Calculated properties

scalar-relativistic ωB97M-V run on isolated system of one neutral zirconium atom and one neutral iodine atom, lowest electronic state found, relative to the separate atoms (remark: not checked against measurements) finished: V(r = 0.8 Å) = 621.7 eV, V(r = 0.9 Å) = 395.4 eV, V(r = 1 Å) = 262.9 eV, V(r = 1.1 Å) = 179.0 eV, V(r = 1.2 Å) = 123.2 eV, V(r = 1.3 Å) = 85.42 eV
r2SCAN+rVV10 on rev-vdW-DF2 geometries run on Co(0001) (clean surface), ordered monolayer of the thiol C8H18S (R-SH → RS* + ½ H2, R = octyl), 5.44 molecules per nm², 2 per cell (remark: this kind of calculation missed its lab check; such changes were mostly too negative) finished: work function shift ΔΦ on coating = -1.75 eV
r2SCAN+rVV10 run on α-PbO2-structured TiO2 with 2 Er replacing Ti and 1 vacant O site for every 12 formula units, lowest arrangement found, stress-free, space group P1 (remark: not checked against measurements; the α-PbO2-type cell is partly reconstructed; the α-PbO2-type cell's phonons weren't tested) finished: avg. bond distance for Ti = 1.920 Å, effective coordination number (ECN) of titanium = 5.1, avg. bond distance for Er = 2.237 Å, effective coordination number (ECN) of erbium = 6.2
HSE06-D3//r2SCAN+rVV10 run on HF on hydroxylated wz-ZnO(10-10) (3.0 terminal OH, 3.0 bridging OH, 3.0 H2O per nm²), coverage 0.75 per nm², reacted: split into F (unbound) and H (on O), 1 F-H bond opened (remark: not checked against measurements; other products may be lower) finished: adsorption energy with surface reaction, referenced to the gas-phase molecule (exothermic negative) = -0.88 eV